First-principles data

We ran PBEsol ΔSCF on r²SCAN+rVV10 geometries on a surface Ti atom (bonded to 5 N, and to N of the adsorbate; level with the adsorbate-free surface's top heavy atom; one of 3 alike) beside intact adsorbed HfCp(NMe2)3 on bare, unpassivated (100) TiN (coverage 0.86 per nm²) (remark: its lab check passed, but had no case like this) and found that its Ti 2p3/2 binding energy shift relative to the substrate peak is 0.13 eV.
We ran detailed balance with unit sticking on rev-vdW-DF2 on CH3F adsorbed on Si-terminated hexagonal MoSi2(10-11) (remark: this method missed its lab check on binding energies) and found that its log10 of the rate constant for desorption in s⁻¹ at 200 °C is 12.0, its log10 of the rate constant for desorption in s⁻¹ at 300 °C is 12.3 and its log10 of the rate constant for desorption in s⁻¹ at 400 °C is 12.4.
When a Ga atom (with a share of the trapped electrons; neighbours O at 1.86, 1.89 and 1.95 Å; nearest metal Ga at 2.58 Å; 1.44 Å from the defect) at an O vacancy holding one H (charge -1; as H on metal; the missing O was bonded to 2 Ga and 1 Zn; nearest metals Ga at 1.4 Å, Ga at 1.4 Å, Zn at 1.9 Å, Ga at 3.8 Å and In at 3.8 Å) in amorphous InGaZnO4 of low density (5.24 g/cm³) is calculated with HSE06 on r²SCAN geometries (remark: such values missed their lab check; a learned potential made the glass; metals trap two of the electrons, and in HSE06 such forms are almost never as stable as charge +1), the C_Q(⁷¹Ga) is -17.6 MHz and the asymmetry ηQ of the quadrupole coupling tensor is 0.59.
We ran PBE0-D3(BJ)/SMD//B3LYP-D4 on rupture of the silicon–oxygen bond of the low-k organosilicate model compound Si(CH3)(OH)2-OSiH3 by H2SO4 in an aqueous medium (3 further explicit waters, etchant at 1 mol/L, its parts already together, associative path) (remark: this method missed its lab check) and found that its activation free energy at 25 °C (largest rise from the reactants or any earlier minimum) is 81.4 kJ/mol and its log10 k (Eyring, per bond, k in s⁻¹, 25 °C, 1 M preassociated etchant) is -1.5.
When a rutile TiO2 supercell (12 formula units) containing 1 oxygen vacancy and 2 B substituting for Ti (lowest arrangement found, stress-free, space group P1, the ideal rutile cell's axes a ≤ b, single domain at 0 K and fixed strain) is calculated with LDA (remark: the same calculation in r2SCAN+rVV10 missed its lab check; the rutile cell is partly reconstructed; the rutile cell can't hold a distortion that may lower it; the cell is polar, so this may be a frozen ferroelectric's response; undoped rutile TiO2 comes out much too soft), the smallest principal value of the zero-frequency dielectric tensor is 54.0, the intermediate principal static dielectric constant is 67.9 and the largest principal static dielectric constant is 69.5.
We ran r²SCAN on wurtzite AlN with substitutional Be (8.33% of cations) and substitutional O (8.33% of anions) (stress-free, one quasi-random Al44Be4N44O4 cell, single domain) (remark: not checked against measurements) and found that its stiffness coefficient C11 is 368 GPa, its stiffness coefficient C12 is 119 GPa, its stiffness coefficient C13 is 97 GPa, its stiffness coefficient C33 is 373 GPa and its stiffness coefficient C44 is 118 GPa.
We ran RPBE on r²SCAN+rVV10 geometries on single cobalt adatom on suspended monolayer GaS without defects (remark: the same calculation in r2SCAN+rVV10 missed its lab check) and found that its E_sheet + E_free atom − E_sheet+atom at the most stable site is 2.93 eV and its saddle-point energy for permeation relative to the free atom is -1.06 eV.
When SiCl3OC(CH3)(CHC(CH3)(O))* → acac* + SiCl3* on the Si-terminated CoSi2(111) surface (acac: acetylacetonate) is calculated with optB88-vdW//rev-vdW-DF2 (remark: the same calculation in rev-vdW-DF2 missed its lab check; DFT didn't follow the whole path), the ETS relative to the gas-phase reactant is 0.07 eV.
When H2O adsorbed on germanium (100)-(2×1) terminated with one Cl per dimer atom (coverage 0.78 per nm², intact) is calculated with r²SCAN+rVV10, the slab deformation energy is 0.05 eV, the E_def(adsorbate) is 0.01 eV, the interaction energy of adsorbate and substrate frozen in their adsorbed geometries is -0.64 eV, the nonlocal dispersion component of E_ads is -0.16 eV, the ΔE_ZPE on adsorption is 0.07 eV and the highest harmonic vibrational frequency of the adsorbate is 3730 1/cm.
We ran PBEsol on polar orthorhombic (Pca21) Hf0.5Zr0.5O2 with Ga on 6.25% of the cation sites and Ta on 6.25% of the cation sites (stress-free, one quasi-random Hf14Zr14Ga2Ta2O64 cell) (remark: not checked against measurements) and found that its unit-cell dimension a is 5.245 Å, its b-axis lattice constant is 5.007 Å and its lattice parameter c is 5.040 Å.
We ran harmonic transition-state theory on rev-vdW-DF2 on the reaction between AlI2 and Ni(tmeda)Cl2 giving AlClI2 and Ni(tmeda)Cl on the Al/Ni-terminated (110) facet of NiAl (all species adsorbed) (tmeda: tetramethylethylenediamine) (remark: this method missed its lab check on barriers; further bonds break past the saddle) and found that its log10 of the forward rate constant in s⁻¹ at 200 °C, per site at unit coverages is 12.5, its log10 of the forward rate constant in s⁻¹ at 300 °C, per site at unit coverages is 12.5 and its log10 of the forward rate constant in s⁻¹ at 400 °C, per site at unit coverages is 12.6.
When the aqueous conversion of [Ce(C2O4)2(H2O)4]⁻ (dodecahedral, doublet, ligand bound by 4 carboxyl O) to [Ce(C2O4)2(H2O)3]⁻ (capped octahedral, doublet, ligand bound by 4 carboxyl O) (balanced by liquid water; ligand, in any protonation state: oxalate) is calculated with ωB97M-V/SMD//B3LYP-D4 with no outer waters (remark: not checked against measurements), the standard-state Gibbs free energy change (25 °C) is 2.0 kJ/mol.
When the gas-phase reaction Zr(N(CH3)2)4 → ZrH(N(CH3)2)3 + CH3NCH2 is calculated with RPBE//PBE0-D3(BJ) (remark: the same calculation in ωB97M-V missed its lab check on main-group barriers), the single-step activation enthalpy at 298 K is 177.8 kJ/mol.
When the reaction Mo(CH2CHCH2)Cp(CO)2* → Mo(cyclo[CCHCHCHCH])(CH2CHCH2)(CO)2* + H* on Mo(110) precovered with 1.1 (Cp) per nm² (1.75 nm² cell) is calculated with harmonic transition-state theory on r²SCAN+rVV10//rev-vdW-DF2 (remark: the same calculation in rev-vdW-DF2 missed its lab check on clean surfaces' barriers; may be too fast, as any rise to the separated fragments isn't counted), the log10 of the probability of reaction per impinging gas molecule at 300 °C, provided the layer does not block it is 0.0.
We ran r²SCAN+rVV10 on a shorted SrVO3(001)/BaTiO3(001)/SrVO3(001) MFM stack (tetragonal P4mm ferroelectric, SrO electrode termination) (17 cation planes thick, ending in TiO2, cubic perovskite SrVO3 strained to fit the film, abrupt single-domain model) (remark: not checked against measurements; carriers spilled into the film in r2SCAN+rVV10, so barriers and fields reflect a pinned band edge, not the interface) and found that its zero-field polarization Pz of the local structure in the middle of the film is 26.2 μC/cm².
We ran B2GP-PLYP-D3(BJ)//ωB97X-D3(BJ) on the gas-phase dissociative electron attachment e⁻ + EtCOOH → CH3CHC(O)OH⁻ + H (parent molecule: propionic acid) (remark: not checked against measurements) and found that its thermochemical threshold Eth(0 K) is 2.41 eV.